{"compound": "VIrAl2", "space_group": "P4/mmm", "method": "DFT-r2SCAN", "colour CIELAB (L*)": 80, "colour CIELAB (a*)": 5, "colour CIELAB (b*)": 7, "colour CIELAB (C*)": 8}
{"compound": "Sr8Ga2Sn", "space_group": "C2/m", "method": "DFT-r2SCAN", "calculated band gap with spin-orbit coupling [eV]": 0.00}
{"compound": "Sc3ZrZn8", "space_group": "P3m1", "method": "DFT-r2SCAN", "site moments (Zr) [μB]": 0.74}
{"compound": "Hf2ZrNiPd3As4", "space_group": "Pm", "method": "DFT-r2SCAN", "formation energy [eV per atom]": -0.85}
{"compound": "La2FeCuC", "space_group": "P4/mmm", "method": "DFT-r2SCAN", "permittivity at 633 nm (ε1)": 1.2, "permittivity at 633 nm (ε2)": 16}
{"compound": "FeNi5Zn4", "space_group": "P4/mmm", "method": "DFT-r2SCAN", "volume [Å³ per atom]": 11.6}
{"compound": "LaRu2Al10", "space_group": "Cmcm", "method": "DFT-r2SCAN", "unscreened plasma energy of free electrons [eV]": 2.24, "least unscreened plasma energy over polarisations [eV]": 2.09, "lowest plasmon [eV]": 16.12, "sunlight absorbed by an opaque piece [%]": 43, "daylight through a 10 nm film [%]": 13, "width of hyperbolic range [eV]": 0.00}
{"compound": "CaMg2In3", "space_group": "P6_3/mmc", "method": "DFT-r2SCAN", "field gradient Vzz (Ca) [×10²¹ V/m²]": -0.39, "field gradient's asymmetry (Ca)": 0.00, "quadrupole coupling size (Ca) [MHz]": 0.388, "highest NQR line (Ca) [MHz]": 0.083, "field gradient Vzz (Mg) [×10²¹ V/m²]": 0.98, "field gradient's asymmetry (Mg)": 0.00}
{"compound": "AgZnNi2F8", "space_group": "C2/m", "method": "r2SCAN+U", "electron mass (along b) [m_e]": 1.1, "electron mass (along a) [m_e]": 10}
{"compound": "Cs3CaNp2O9", "space_group": "P3m1", "method": "r2SCAN+U", "net spin moment (with spin-orbit coupling) [μB per formula unit]": 0.94}
{"compound": "La2GdSbO7", "space_group": "Imma", "method": "DFT-r2SCAN", "formation energy [eV per atom]": -3.15}
{"compound": "Zn2InF8", "space_group": "P-1", "method": "r2SCAN+rVV10", "bulk modulus [GPa]": 43}
{"compound": "MgPd3In2", "space_group": "P-3m1", "method": "DFT-r2SCAN", "states at the Fermi level [per eV per atom]": 0.33}
{"compound": "SrNpBr6", "space_group": "R-3", "method": "r2SCAN+U", "mean Bader charge (Sr) [e]": 1.62, "mean Bader charge (Np) [e]": 2.20, "mean Bader charge (Br) [e]": -0.64}
{"compound": "tetragonal Nb5Ge3", "method": "DFT-r2SCAN", "remark": "metallic, and in good metals electrons carry most of the heat", "electronic thermal conductivity by Wiedemann Franz at 300 K [W/(m K)]": 21, "bulk over shear modulus": 1.71, "longitudinal sound speed [km/s]": 6.39, "transverse sound speed [km/s]": 3.67, "mean sound speed [km/s]": 4.07, "Debye temperature [K]": 474, "minimum lattice thermal conductivity [W/(m K)]": 1.2}
{"compound": "La2RhAuZn", "space_group": "P21/m", "method": "DFT-r2SCAN", "colour CIELAB (L*)": 75, "colour CIELAB (a*)": 1, "colour CIELAB (b*)": 0.00, "colour CIELAB (C*)": 1}